Relaxed structures from a DFT study of C on O's site next to a vacancy of O in Al2O3 (R-3c)

They can include metastable forms and reference structures, such as a clean host or a free molecule. Learned potentials proposed many of the starting structures, and made any amorphous part.

A periodic cell (Al76CO112, charge -2), relaxed in HSE06:
189
Lattice="4.7596 10.9917 -4.3321 7.1393 -9.6178 -4.3321 -11.8989 -1.374 -4.3321" pbc="T T T"
Al 0.027 -0.127 -11.067
Al -2.355 1.354 -10.591
Al 2.368 1.368 -10.604
O -0.998 -4.167 -9.784
O 4.049 -1.249 -9.754
O 6.215 0.009 -9.752
O 4.03 1.273 -9.756
O -3.096 2.846 -9.761
O -3.107 5.378 -9.75
O -3.142 -5.394 -9.749
O -3.12 -2.85 -9.742
O -3.295 -0.008 -9.744
O 1.466 0.015 -9.739
O -0.725 1.245 -9.728
O 1.649 2.86 -9.746
O -0.925 4.118 -9.746
O -0.686 -1.314 -9.627
Al 0.278 -2.924 -9.355
Al -4.764 -5.506 -8.904
Al 0.052 -5.528 -8.919
Al -2.395 -1.386 -8.885
Al 2.406 -1.372 -8.922
Al 7.137 -1.371 -8.907
Al -4.753 2.747 -8.929
Al 0.003 2.747 -8.906
Al 4.751 2.776 -8.928
Al -2.385 6.864 -8.901
Al -4.755 -8.263 -8.41
Al -2.385 -4.161 -8.427
Al -4.764 0 -8.431
Al -0.007 0.031 -8.405
Al 4.767 0.017 -8.426
Al 9.519 -0.003 -8.44
Al -2.375 4.117 -8.432
Al 2.383 4.135 -8.429
Al -4.764 8.237 -8.434
Al 2.459 -4.121 -8.339
C 0.675 -4.096 -7.754
O 10.352 -1.373 -7.7
O -6.359 5.534 -7.677
O -6.367 8.196 -7.678
O -3.839 -9.633 -7.574
O -6.408 -8.364 -7.578
O -1.66 -8.37 -7.586
O -4.053 -6.773 -7.566
O 0.731 -6.819 -7.599
O -6.226 -5.502 -7.583
O -1.543 -5.546 -7.577
O 3.357 -5.534 -7.578
O -4.049 -4.24 -7.576
O 5.499 -4.233 -7.577
O -6.41 -2.639 -7.578
O -1.724 -2.616 -7.557
O 3.178 -2.58 -7.568
O 7.869 -2.629 -7.582
O -3.867 -1.359 -7.57
O 5.693 -1.361 -7.582
O -6.415 -0.116 -7.589
O -1.663 -0.098 -7.56
O 3.125 -0.088 -7.582
O 7.857 -0.099 -7.592
O -4.02 1.477 -7.592
O 0.734 1.508 -7.573
O 5.491 1.496 -7.587
O 10.251 1.47 -7.554
O -6.213 2.711 -7.624
O -1.452 2.749 -7.581
O 8.065 2.748 -7.584
O 3.301 2.754 -7.589
O -4.009 3.991 -7.614
O 0.728 4.017 -7.578
O 5.483 4.011 -7.593
O -1.654 5.602 -7.578
O 3.095 5.607 -7.568
O -3.841 6.86 -7.564
O 0.911 6.872 -7.58
O -1.653 8.128 -7.581
O -4.017 9.728 -7.59
O 0.926 -1.292 -7.536
Al 9.594 -2.678 -6.775
Al -4.822 5.466 -6.78
Al -7.148 -6.878 -6.744
Al -2.386 -6.883 -6.729
Al 2.356 -6.862 -6.743
Al -4.763 -2.751 -6.735
Al -0.009 -2.727 -6.663
Al 4.79 -2.734 -6.727
Al -7.142 1.374 -6.748
Al -2.375 1.378 -6.733
Al 2.387 1.382 -6.738
Al 7.143 1.374 -6.746
Al 0.001 5.504 -6.733
Al 4.755 5.504 -6.737
Al -2.38 9.619 -6.743
Al -0.011 -5.393 -6.352
Al 2.38 -9.612 -6.262
Al -4.763 -5.499 -6.258
Al 4.763 -5.506 -6.255
Al -7.144 -1.378 -6.26
Al -2.395 -1.369 -6.251
Al 2.39 -1.369 -6.256
Al 7.159 -1.375 -6.264
Al -4.749 2.727 -6.297
Al -9.523 2.774 -6.254
Al 0.007 2.755 -6.258
Al 4.765 2.751 -6.273
Al -2.4 6.862 -6.257
Al 7.125 6.878 -6.251
Al 2.395 6.884 -6.232
O -10.223 -1.462 -5.456
O -5.465 4.188 -5.52
O 6.232 5.46 -5.465
O 1.606 8.368 -5.458
O 4.024 -9.718 -5.414
O 1.652 -8.134 -5.417
O 6.414 -8.138 -5.407
O 3.842 -6.876 -5.411
O -0.926 -6.846 -5.426
O -3.131 -5.606 -5.394
O 1.653 -5.61 -5.424
O 6.404 -5.617 -5.411
O -5.497 -4.015 -5.414
O 4.031 -4.008 -5.421
O -8.051 -2.751 -5.412
O -3.32 -2.743 -5.403
O 1.467 -2.698 -5.352
O 6.216 -2.746 -5.414
O -5.496 -1.488 -5.412
O -0.746 -1.469 -5.396
O 4.042 -1.477 -5.404
O -7.868 0.106 -5.42
O -3.113 0.116 -5.408
O 1.66 0.126 -5.407
O 6.411 0.111 -5.419
O -10.442 1.377 -5.414
O -5.677 1.357 -5.438
O -0.915 1.378 -5.414
O 3.844 1.38 -5.419
O -7.865 2.62 -5.429
O -3.097 2.63 -5.425
O 1.655 2.645 -5.416
O 6.42 2.627 -5.429
O -0.728 4.235 -5.416
O 4.029 4.22 -5.425
O -3.32 5.506 -5.395
O 1.452 5.502 -5.41
O 4.038 6.744 -5.424
O -0.741 6.757 -5.414
O 6.42 8.362 -5.426
O 3.822 9.625 -5.424
O -0.76 -3.989 -5.346
Al 4.761 -8.248 -4.564
Al 2.368 -4.119 -4.583
Al -9.525 -0.007 -4.574
Al -4.763 0.001 -4.573
Al 0.003 0.006 -4.559
Al 4.763 0.003 -4.572
Al -2.37 4.113 -4.574
Al 2.386 4.127 -4.567
Al -2.396 -4.121 -4.55
Al 4.758 8.242 -4.378
Al 2.378 -6.864 -4.101
Al -4.765 -2.744 -4.087
Al -0.01 -2.749 -4.055
Al 4.754 -2.748 -4.088
Al -7.149 1.358 -4.101
Al -2.38 1.374 -4.087
Al 2.381 1.373 -4.089
Al 0.01 5.505 -4.081
Al 4.767 5.492 -4.11
O 3.113 -5.384 -3.261
O -4.033 -1.252 -3.254
O -6.216 -0.009 -3.257
O 3.307 -0.005 -3.254
O -4.033 1.266 -3.25
O 0.729 1.266 -3.252
O -1.631 2.85 -3.251
O 3.104 2.853 -3.251
O 0.919 4.118 -3.251
O 3.106 5.371 -3.259
O 0.927 -4.124 -3.249
O -1.664 -2.853 -3.232
O 3.116 -2.861 -3.245
O 0.72 -1.252 -3.241
O -1.462 0.009 -3.249
Al -2.376 -1.37 -2.395
Al 2.371 -1.382 -2.399
Al 0.009 2.742 -2.399
Al 0 -0.019 -1.904

A periodic cell (Al76CO112), relaxed in HSE06:
189
Lattice="4.7596 10.9917 -4.3321 7.1393 -9.6178 -4.3321 -11.8989 -1.374 -4.3321" pbc="T T T"
Al -0.001 -0.007 -11.089
Al 0 -2.756 -10.592
Al -2.387 1.372 -10.598
Al 2.388 1.37 -10.601
O -3.11 -5.388 -9.75
O -3.103 -2.861 -9.753
O -0.715 -1.27 -9.787
O -3.316 0.001 -9.77
O -0.717 1.273 -9.782
O 1.652 2.854 -9.755
O -0.923 -4.127 -9.747
O 1.649 -2.855 -9.749
O 4.026 -1.253 -9.747
O 1.462 0.008 -9.741
O 6.209 0.001 -9.737
O 4.022 1.262 -9.742
O -3.101 2.86 -9.737
O -0.926 4.124 -9.745
O -3.104 5.385 -9.745
Al -0.003 2.743 -8.976
Al -4.758 -5.495 -8.909
Al -0.002 -5.502 -8.907
Al -2.367 -1.364 -8.915
Al 2.382 -1.38 -8.902
Al 7.138 -1.365 -8.902
Al -4.781 2.747 -8.913
Al 4.753 2.74 -8.899
Al -2.372 6.876 -8.908
Al 0.021 -0.011 -8.459
Al 2.399 4.134 -8.451
Al -4.764 -8.247 -8.424
Al -2.376 -4.115 -8.424
Al 2.38 -4.121 -8.422
Al -4.774 -0.015 -8.442
Al 4.753 -0.002 -8.425
Al 9.518 -0.006 -8.417
Al -2.393 4.129 -8.416
Al -4.752 8.244 -8.421
O -1.603 -0.107 -7.718
O -4.086 1.516 -7.651
O -3.831 -9.62 -7.588
O -6.413 -8.352 -7.578
O -1.645 -8.357 -7.59
O -4.032 -6.764 -7.586
O 0.722 -6.753 -7.574
O -6.212 -5.498 -7.58
O -1.459 -5.497 -7.586
O 3.305 -5.476 -7.552
O -4.031 -4.237 -7.591
O 0.733 -4.243 -7.581
O 5.494 -4.235 -7.589
O -6.408 -2.63 -7.578
O -1.631 -2.641 -7.581
O 3.112 -2.634 -7.581
O 7.866 -2.635 -7.582
O -3.833 -1.381 -7.624
O 0.933 -1.382 -7.589
O 5.677 -1.376 -7.582
O 10.441 -1.384 -7.578
O -6.422 -0.11 -7.59
O 3.097 -0.111 -7.572
O 7.862 -0.114 -7.579
O 5.468 1.482 -7.576
O 10.245 1.489 -7.585
O 3.278 2.748 -7.579
O -6.234 2.76 -7.58
O 8.057 2.752 -7.577
O -4.041 4.027 -7.594
O 5.471 4.007 -7.573
O 0.732 4.074 -7.634
O -6.411 5.609 -7.581
O -1.651 5.61 -7.579
O 3.108 5.608 -7.582
O -3.832 6.876 -7.582
O 0.928 6.892 -7.587
O -6.399 8.132 -7.588
O -1.647 8.135 -7.585
O -4.028 9.73 -7.583
O 0.699 1.506 -7.549
O -1.439 2.727 -7.538
Al -2.477 1.319 -6.868
Al -2.378 -6.872 -6.758
Al -7.138 -6.869 -6.737
Al 2.357 -6.837 -6.702
Al 0.023 -2.769 -6.743
Al -4.734 -2.732 -6.749
Al 4.759 -2.745 -6.737
Al 9.517 -2.747 -6.735
Al -7.137 1.38 -6.739
Al 2.368 1.363 -6.735
Al 7.127 1.376 -6.744
Al -4.759 5.503 -6.736
Al 4.756 5.487 -6.73
Al -0.003 5.569 -6.748
Al -2.371 9.627 -6.744
Al 0.091 2.923 -6.403
Al 2.36 -9.609 -6.26
Al -4.758 -5.482 -6.263
Al -0.006 -5.507 -6.26
Al 4.758 -5.489 -6.254
Al -7.116 -1.367 -6.252
Al 2.368 -1.382 -6.252
Al 7.139 -1.37 -6.255
Al -9.517 2.747 -6.256
Al 4.741 2.744 -6.258
Al -2.39 6.889 -6.261
Al 2.39 6.876 -6.259
Al 7.142 6.865 -6.25
Al -2.32 -1.386 -6.238
Al -4.747 2.768 -6.239
O 4.023 -9.732 -5.399
O 1.637 -8.127 -5.381
O 6.416 -8.121 -5.394
O -0.927 -6.88 -5.418
O 3.843 -6.858 -5.402
O -3.104 -5.613 -5.428
O 1.646 -5.61 -5.402
O 6.412 -5.607 -5.425
O -5.49 -4.006 -5.418
O -0.72 -4.044 -5.407
O 4.047 -4.007 -5.408
O -3.296 -2.785 -5.434
O 1.494 -2.783 -5.415
O -8.055 -2.739 -5.415
O 6.217 -2.744 -5.416
O -0.638 -1.576 -5.412
O -10.244 -1.479 -5.419
O -5.454 -1.47 -5.425
O 4.022 -1.482 -5.411
O -7.86 0.111 -5.42
O 1.578 0.108 -5.408
O 6.391 0.112 -5.424
C -2.779 0.212 -5.387
O -10.442 1.365 -5.431
O -5.672 1.384 -5.414
O 3.797 1.369 -5.416
O -7.869 2.632 -5.419
O 1.606 2.647 -5.431
O 6.387 2.634 -5.432
O -3.125 2.77 -5.415
O -0.714 4.23 -5.429
O 4.016 4.228 -5.414
O -5.495 4.251 -5.412
O -3.305 5.532 -5.41
O 1.455 5.5 -5.423
O 6.21 5.493 -5.416
O -0.731 6.763 -5.419
O 4.033 6.751 -5.412
O 1.652 8.35 -5.409
O 6.422 8.352 -5.407
O 3.839 9.597 -5.376
Al 4.749 -8.243 -4.569
Al -2.382 -4.124 -4.58
Al 2.404 -4.134 -4.566
Al -9.506 0.006 -4.576
Al -4.614 0.029 -4.631
Al 4.745 0 -4.569
Al 2.375 4.126 -4.563
Al -2.384 4.155 -4.584
Al 4.767 8.233 -4.562
Al -0.038 -0.155 -4.455
Al 2.367 -6.877 -4.077
Al 0.018 -2.811 -4.091
Al -4.75 -2.718 -4.106
Al 4.767 -2.743 -4.085
Al -7.105 1.356 -4.091
Al 2.352 1.36 -4.094
Al 0.008 5.502 -4.089
Al 4.754 5.496 -4.085
Al -2.489 1.398 -3.97
O 3.287 -0.003 -3.254
O 0.68 1.26 -3.307
O -1.63 2.847 -3.276
O 3.093 2.851 -3.259
O 0.919 4.122 -3.254
O 3.101 5.382 -3.25
O 3.111 -5.391 -3.242
O 0.935 -4.144 -3.238
O -1.641 -2.865 -3.245
O 3.12 -2.868 -3.24
O -4.034 -1.262 -3.22
O 0.74 -1.312 -3.218
O -6.218 -0.002 -3.236
O -4.083 1.303 -3.152
O -1.402 0 -3.121
Al -2.387 -1.38 -2.399
Al 2.395 -1.383 -2.398
Al 0.002 2.745 -2.408
Al -0.013 -0.014 -1.854

A periodic cell (Al76CO112, charge +3, net moment 1 μB), relaxed in HSE06:
189
Lattice="4.7596 10.9917 -4.3321 7.1393 -9.6178 -4.3321 -11.8989 -1.374 -4.3321" pbc="T T T"
Al 0.016 -0.002 -11.096
Al 0.026 -2.762 -10.614
Al -2.368 1.375 -10.592
Al 2.39 1.377 -10.59
O 1.667 -2.865 -9.757
O -0.673 -1.264 -9.783
O 6.225 -0.002 -9.754
O -3.112 -5.359 -9.741
O -0.931 -4.103 -9.748
O -3.125 -2.805 -9.702
O 4.041 -1.271 -9.747
O -3.309 0.014 -9.668
O 1.48 0 -9.75
O -0.72 1.251 -9.746
O 4.039 1.26 -9.744
O -3.134 2.808 -9.692
O 1.656 2.859 -9.745
O -0.938 4.1 -9.749
O -3.126 5.352 -9.736
Al -2.266 -1.353 -8.993
Al -4.821 2.874 -9.012
Al -4.767 -5.487 -8.902
Al -0.028 -5.479 -8.889
Al 2.402 -1.385 -8.913
Al 7.137 -1.378 -8.911
Al 0.016 2.74 -8.921
Al 4.76 2.751 -8.912
Al -2.397 6.85 -8.895
Al -4.866 -0.049 -8.547
Al -4.761 -8.235 -8.411
Al -2.4 -4.125 -8.428
Al 2.383 -4.116 -8.419
Al 0.078 -0.001 -8.448
Al 4.761 0 -8.423
Al 9.524 -0.003 -8.435
Al -2.367 4.108 -8.428
Al 2.381 4.117 -8.421
Al -4.756 8.24 -8.429
O -3.838 -9.614 -7.585
O -6.42 -8.356 -7.571
O -1.662 -8.35 -7.577
O 0.726 -6.757 -7.585
O -4.033 -6.742 -7.574
O -6.217 -5.487 -7.574
O -1.463 -5.487 -7.58
O 3.312 -5.518 -7.613
O -4.041 -4.195 -7.567
O 0.734 -4.241 -7.584
O 5.49 -4.227 -7.586
O -6.409 -2.632 -7.58
O -1.657 -2.63 -7.604
O 3.12 -2.644 -7.588
O 7.881 -2.625 -7.573
O 0.942 -1.387 -7.589
O 5.693 -1.367 -7.582
O 10.447 -1.374 -7.586
O -1.573 -0.163 -7.603
O -6.415 -0.112 -7.589
O 3.116 -0.115 -7.578
O 7.881 -0.106 -7.576
O 0.732 1.486 -7.566
O 5.495 1.494 -7.573
O 10.238 1.482 -7.571
O -6.119 2.685 -7.586
O -1.453 2.727 -7.594
O 3.307 2.749 -7.574
O 8.064 2.75 -7.575
O -4.018 3.878 -7.56
O 0.723 4.003 -7.581
O 5.497 4.009 -7.568
O -6.396 5.585 -7.584
O -1.657 5.586 -7.577
O 3.102 5.606 -7.581
O -3.839 6.845 -7.591
O 0.921 6.867 -7.577
O -6.404 8.122 -7.6
O -1.66 8.115 -7.565
O -4.03 9.728 -7.584
O -3.906 -1.174 -7.383
Al -7.139 -6.859 -6.752
Al -2.211 1.352 -6.757
Al 7.147 1.372 -6.805
Al 4.746 5.509 -6.757
Al -2.382 -6.864 -6.733
Al 2.374 -6.868 -6.745
Al 0.057 -2.771 -6.746
Al 4.766 -2.744 -6.745
Al 9.532 -2.744 -6.744
Al -7.153 1.363 -6.738
Al 2.394 1.367 -6.736
Al -4.754 5.497 -6.739
Al -0.002 5.49 -6.735
Al -2.391 9.609 -6.732
Al -4.835 -2.811 -6.647
C -3.761 0.051 -6.54
Al 2.377 -9.623 -6.25
Al -4.759 -5.521 -6.25
Al -2.259 -1.521 -6.282
Al -7.182 -1.387 -6.253
Al 2.388 -1.372 -6.263
Al 7.141 -1.383 -6.266
Al 0.04 2.763 -6.259
Al 4.746 2.754 -6.263
Al -2.374 6.862 -6.255
Al 2.371 6.869 -6.251
Al 7.14 6.901 -6.287
Al -0.003 -5.5 -6.249
Al 4.766 -5.481 -6.243
Al -9.518 2.76 -6.248
Al -4.814 2.81 -6.142
O 4.027 -9.724 -5.43
O 1.659 -8.131 -5.428
O 6.405 -8.13 -5.421
O -0.921 -6.868 -5.411
O 3.839 -6.877 -5.435
O -3.113 -5.609 -5.41
O 1.655 -5.609 -5.422
O 6.413 -5.603 -5.402
O -5.494 -4.042 -5.389
O -0.736 -3.998 -5.428
O 4.03 -4.011 -5.418
O -8.073 -2.768 -5.416
O -3.309 -2.736 -5.425
O 1.458 -2.745 -5.422
O 6.216 -2.744 -5.415
O -10.245 -1.482 -5.42
O -5.556 -1.537 -5.38
O -0.716 -1.485 -5.408
O 4.028 -1.493 -5.417
O -7.87 0.117 -5.416
O 1.652 0.113 -5.413
O 6.398 0.107 -5.42
O -0.974 1.321 -5.4
O -10.44 1.383 -5.409
O -5.698 1.388 -5.414
O 3.843 1.377 -5.413
O -3.119 2.509 -5.447
O -7.862 2.647 -5.422
O 1.653 2.633 -5.403
O 6.447 2.661 -5.371
O -0.733 4.208 -5.417
O 4.049 4.237 -5.396
O -5.509 4.261 -5.399
O -3.305 5.463 -5.439
O 1.456 5.489 -5.41
O 6.187 5.555 -5.437
O -0.726 6.743 -5.411
O 4.019 6.764 -5.417
O 1.642 8.364 -5.427
O 6.402 8.36 -5.43
O 3.828 9.629 -5.428
Al 4.76 -8.244 -4.576
Al -2.381 -4.135 -4.563
Al 2.379 -4.121 -4.586
Al -9.526 -0.001 -4.57
Al -4.876 -0.034 -4.559
Al 0.02 -0.013 -4.552
Al 4.718 -0.02 -4.575
Al -2.365 4.144 -4.57
Al 2.382 4.122 -4.564
Al 4.758 8.251 -4.593
Al 2.38 -6.864 -4.101
Al -0.001 -2.758 -4.085
Al 4.757 -2.752 -4.098
Al -7.175 1.392 -4.076
Al 2.373 1.381 -4.086
Al 0.011 5.502 -4.081
Al 4.738 5.509 -4.097
Al -4.778 -2.768 -4.047
Al -2.33 1.47 -3.968
O 0.921 -4.122 -3.265
O -1.659 -2.86 -3.259
O 3.106 -2.858 -3.255
O -4.027 -1.245 -3.306
O -1.507 -0.002 -3.301
O -4.017 1.238 -3.318
O 0.71 1.265 -3.251
O 3.109 -5.391 -3.244
O 0.711 -1.256 -3.249
O -6.231 0.007 -3.246
O 3.295 -0.002 -3.249
O -1.622 2.907 -3.236
O 3.11 2.863 -3.247
O 0.932 4.132 -3.239
O 3.122 5.382 -3.239
Al -2.386 -1.378 -2.414
Al 2.365 -1.376 -2.408
Al 0.03 2.765 -2.38
Al 0.008 0.006 -1.909

A periodic cell (Al76CO112, charge +4), relaxed in HSE06:
189
Lattice="4.7596 10.9917 -4.3321 7.1393 -9.6178 -4.3321 -11.8989 -1.374 -4.3321" pbc="T T T"
Al 0.001 -0.007 -11.065
Al -0.017 -2.756 -10.565
Al -2.383 1.366 -10.587
Al 2.382 1.374 -10.599
O -3.139 -5.447 -9.802
O 4.027 -1.252 -9.777
O 6.214 0.025 -9.766
O 4.024 1.272 -9.759
O -0.94 -4.151 -9.743
O -3.12 -2.887 -9.749
O 1.643 -2.862 -9.746
O -0.736 -1.259 -9.734
O -3.299 -0.006 -9.744
O 1.451 0.013 -9.74
O -0.728 1.262 -9.737
O -3.102 2.852 -9.736
O 1.652 2.857 -9.745
O -0.923 4.116 -9.739
O -3.106 5.383 -9.748
Al 0.006 2.744 -8.955
Al -4.764 -5.485 -8.902
Al 0.029 -5.479 -8.868
Al -2.39 -1.388 -8.92
Al 2.381 -1.379 -8.931
Al 7.141 -1.3 -8.924
Al -4.769 2.742 -8.926
Al 4.771 2.745 -8.93
Al -2.375 6.878 -8.927
Al -4.777 -0.017 -8.457
Al 4.77 -0.006 -8.462
Al -4.754 -8.239 -8.367
Al -2.366 -4.114 -8.405
Al 2.375 -4.107 -8.42
Al 0.002 0 -8.418
Al 9.522 -0.018 -8.399
Al -2.399 4.131 -8.435
Al 2.389 4.128 -8.431
Al -4.76 8.232 -8.407
O -3.837 -9.617 -7.596
O -6.408 -8.36 -7.593
O -1.662 -8.347 -7.609
O -4.025 -6.76 -7.589
O 0.73 -6.754 -7.563
O -6.209 -5.506 -7.587
O -1.46 -5.497 -7.582
O 3.281 -5.476 -7.58
O -4.019 -4.24 -7.593
O 0.727 -4.229 -7.576
O 5.506 -4.224 -7.591
O 7.849 -2.66 -7.597
O -6.4 -2.636 -7.584
O -1.645 -2.616 -7.585
O 3.116 -2.641 -7.582
O -3.821 -1.352 -7.58
O 0.93 -1.368 -7.576
O 5.691 -1.376 -7.605
O 10.432 -1.4 -7.56
O 3.135 -0.153 -7.62
O -6.428 -0.116 -7.608
O 7.869 -0.117 -7.585
O -4.097 1.482 -7.608
O 5.472 1.482 -7.592
O 10.254 1.483 -7.588
O -6.237 2.749 -7.578
O 8.063 2.743 -7.581
O -4.034 3.995 -7.571
O 0.727 4.03 -7.566
O 5.473 4.002 -7.59
O -6.418 5.596 -7.563
O -1.658 5.608 -7.596
O 3.098 5.607 -7.554
O -3.843 6.862 -7.588
O 0.937 6.884 -7.582
O -6.417 8.13 -7.582
O -1.656 8.142 -7.613
O -4.042 9.736 -7.602
O -1.622 -0.061 -7.527
O 0.73 1.514 -7.517
O -1.465 2.724 -7.536
O 3.249 2.746 -7.529
Al -4.742 -2.748 -6.75
Al 2.421 1.27 -6.84
Al -2.516 1.373 -6.844
Al 7.137 1.374 -6.756
Al -0.017 5.545 -6.814
Al -2.382 9.624 -6.767
Al -7.145 -6.87 -6.744
Al -2.375 -6.865 -6.736
Al 2.367 -6.859 -6.723
Al 0.008 -2.752 -6.749
Al 9.491 -2.758 -6.728
Al 4.766 -2.734 -6.734
Al -7.098 1.356 -6.732
Al -4.758 5.495 -6.73
Al 4.77 5.497 -6.75
Al 2.378 -9.602 -6.263
Al -4.76 -5.492 -6.257
Al -7.117 -1.377 -6.25
Al -2.366 -1.373 -6.265
Al 2.401 -1.422 -6.279
Al 7.13 -1.381 -6.264
Al 4.778 2.736 -6.293
Al -4.77 2.77 -6.25
Al -0.039 2.86 -6.349
Al -2.415 6.89 -6.295
Al 2.387 6.877 -6.25
Al 7.145 6.872 -6.251
Al 0.001 -5.497 -6.238
Al 4.694 -5.474 -6.239
Al -9.38 2.725 -6.109
O 6.407 -5.595 -5.453
O -10.268 -1.444 -5.466
O -10.47 1.386 -5.5
O -0.738 6.838 -5.49
O 4.047 -9.735 -5.431
O 6.433 -8.172 -5.441
O 1.655 -8.128 -5.416
O -0.93 -6.874 -5.404
O 3.826 -6.867 -5.395
O -3.112 -5.611 -5.408
O 1.648 -5.601 -5.402
O -5.479 -4.002 -5.424
O -0.731 -4.009 -5.408
O 4.025 -3.996 -5.411
O -8.07 -2.737 -5.416
O -3.29 -2.737 -5.421
O 1.452 -2.741 -5.397
O 6.215 -2.749 -5.42
O -5.461 -1.466 -5.431
O -0.719 -1.49 -5.418
O 4.039 -1.484 -5.423
O -7.865 0.125 -5.437
O 1.7 0.109 -5.449
O 6.411 0.109 -5.431
O -2.986 0.167 -5.398
O -5.647 1.369 -5.424
O 3.805 1.393 -5.427
O -7.79 2.63 -5.383
O -3.037 2.602 -5.43
O 6.406 2.628 -5.434
O -5.476 4.236 -5.404
O 4.069 4.219 -5.43
O -0.743 4.286 -5.387
O -3.299 5.505 -5.419
O 6.217 5.498 -5.411
O 4.018 6.724 -5.38
O 1.642 8.351 -5.418
O 6.4 8.368 -5.411
O 3.81 9.545 -5.379
O 1.432 5.471 -5.343
O 1.438 2.766 -5.116
O -0.481 1.595 -4.967
Al 4.733 -8.252 -4.559
Al -2.384 -4.118 -4.58
Al 2.381 -4.122 -4.561
Al 0.092 -0.139 -4.592
Al -9.512 -0.001 -4.581
Al -4.738 0.008 -4.574
Al 4.792 -0.033 -4.582
Al -2.415 4.13 -4.561
Al 2.527 4.197 -4.604
Al 4.764 8.205 -4.533
Al -0.149 5.696 -4.246
Al 2.375 -6.866 -4.084
Al -0.001 -2.787 -4.091
Al 4.763 -2.755 -4.084
Al -4.759 -2.731 -4.109
Al 2.515 1.305 -4.104
Al -7.117 1.373 -4.069
C 0.605 2.087 -4.054
Al 4.803 5.504 -4.087
Al -2.401 1.386 -4.014
O -4.008 -1.244 -3.273
O -6.209 0 -3.26
O 3.103 -5.384 -3.24
O 0.921 -4.113 -3.232
O 3.111 -2.86 -3.243
O -1.636 -2.85 -3.239
O 0.755 -1.2 -3.236
O -1.35 0.041 -3.219
O 3.317 -0.021 -3.242
O -4.038 1.265 -3.243
O -1.769 2.883 -3.179
O 3.05 2.889 -3.24
O 3.022 5.318 -3.226
Al -2.398 -1.387 -2.402
Al 2.409 -1.388 -2.387
Al -0.17 2.734 -2.299
Al -0.054 -0.139 -1.794
